Calculated properties

optB88-vdW predicts that the magnesium hafnium carbide MgHf2C in P63/mmc has an average DOS within approximately ±0.4 eV of the Fermi level of 0.656 states/eV per atom.
HSE06 gives intermetallic Sc8AgGa2 in C2/m a computed E_gap of 0.00 eV.